{"compound": "Zr3Rh2Au3", "space_group": "P-62m", "method": "r²SCAN", "ρλ product along the least favorable axis [×10⁻¹⁶ Ω m²]": 20.9}
{"compound": "Sr2Ag3ZnIn4", "space_group": "P-4m2", "method": "r²SCAN", "ρλ product along the least favorable axis [×10⁻¹⁶ Ω m²]": 26.3}
{"compound": "ScTaFeRu", "space_group": "P4mm", "method": "r²SCAN", "ρλ product along the least favorable axis [×10⁻¹⁶ Ω m²]": 30.5}
{"compound": "U3Cu4Ge4", "space_group": "Immm", "method": "r²SCAN", "ρλ product along the least favorable axis [×10⁻¹⁶ Ω m²]": 71.0}
{"compound": "Sc5Hf5Ge6", "space_group": "Amm2", "method": "r²SCAN", "ρλ product along the least favorable axis [×10⁻¹⁶ Ω m²]": 42.8}
{"compound": "SrZn2Al3", "space_group": "P6/mmm", "method": "r²SCAN", "ρλ product along the least favorable axis [×10⁻¹⁶ Ω m²]": 11.3}
{"compound": "Ni7GaSb2", "space_group": "I4/mmm", "method": "r²SCAN", "ρλ product along the least favorable axis [×10⁻¹⁶ Ω m²]": 14.9}
{"compound": "W9C4", "space_group": "R32", "method": "r²SCAN", "ρλ product along the least favorable axis [×10⁻¹⁶ Ω m²]": 20.0}
{"compound": "Ti2Pd3Au3", "space_group": "R32", "method": "r²SCAN", "ρλ product along the least favorable axis [×10⁻¹⁶ Ω m²]": 17.4}
{"compound": "Au3InGaSb", "space_group": "P21/m", "method": "r²SCAN", "ρλ product along the least favorable axis [×10⁻¹⁶ Ω m²]": 20.4}
{"compound": "Hf2Al", "space_group": "P63/mmc", "method": "r²SCAN", "ρλ product along the least favorable axis [×10⁻¹⁶ Ω m²]": 14.6}
{"compound": "YRhPdSi2", "space_group": "I-4m2", "method": "r²SCAN", "ρλ product along the least favorable axis [×10⁻¹⁶ Ω m²]": 20.9}